cubic yttria, Fe diffusing interstitially, path: the lowest for long-range travel, charge +3; r²SCAN (remark: the supercell may bias an open shell's anisotropy; not checked against measurements); ΔP_min, lowest principal value of the transition-state elastic dipole tensor less the orientational average of the ground-state one (P > 0 for expansion) -9.5 eV; second-largest eigenvalue of the migration dipole tensor P_sad − ⟨P_gs⟩, ground state averaged over its orientations, positive sign for dilation 0.0 eV; max. principal value of the migration dipole tensor, transition state minus orientational average of the ground state (> 0 for expansion) 3.1 eV